{"compound": "fluorine substituting for oxygen in amorphous indium zinc oxide with In:Zn = 1:3", "system": "E_F = E_C, relative to ½F2 and ½O2, O site bonded in the pristine host to Zn at 1.95, 2.00 and 2.03 Å and In at 2.05 Å", "method": "DFT (r2SCAN)", "remark": "a learned potential made the glass; not checked against measurements; one site in one model", "E_f (q = +1) [eV]": -0.99}
{"compound": "Si(111) with one F bonded to every outermost Si atom", "system": "etch step (*Si)3Si• + C2F6(g) → (*Si)3SiF + CF3(CF2)(g) (the dangling bond taking F from C2F6), periodic surface cell, 1.15 nm² in area", "method": "transition-state theory on r²SCAN+rVV10", "remark": "this method missed its lab check on barriers; semilocal DFT tends to lower or remove radicals' barriers", "log10 of the gas-surface reaction rate per open site in s⁻¹ at 1 Torr and 25 °C, gas phase as the initial state": -10.7, "log10 of the gas-surface reaction rate per open site in s⁻¹ at 1 Torr and 250 °C, gas phase as the initial state": -5.0, "log10 of the gas-surface reaction rate per open site in s⁻¹ at 1 Torr and 600 °C, gas phase as the initial state": -1.7, "common logarithm of the elementary-step rate constant in s⁻¹ at 25 °C, referenced to the adsorbed state": -3.4, "common logarithm of the elementary-step rate constant in s⁻¹ at 250 °C, referenced to the adsorbed state": 3.7, "common logarithm of the elementary-step rate constant in s⁻¹ at 600 °C, referenced to the adsorbed state": 7.5}
{"compound": "Cu", "space_group": "Fm-3m", "system": "B-P pair (interstitial B and P on Cu's site), 108-site supercell, 4.03 Å apart, sharing 1 host neighbour, B beside 6 Cu", "method": "DFT (r2SCAN)", "remark": "not checked against measurements; the lone B has another site of nearly the same energy", "E_b (positive if bound) [eV]": 0.023}
{"compound": "C segregated at the fcc Rh Σ5 (310)[001] symmetric tilt GB", "system": "interstitial solute, areal density 4.38 nm⁻²", "method": "PBEsol + Landauer transport", "remark": "the same calculation in r2SCAN missed its lab check on pure metals' clean boundaries; the solute changed the boundary's structure; may not be converged", "segregation-induced change in GB specific resistance [fΩ m²]": 0.075, "area-specific resistance [fΩ m²]": 0.619, "electron reflection coefficient R (mean) [%]": 59.2, "Landauer conductance per unit area [×10¹⁵ S/m²]": 0.9572}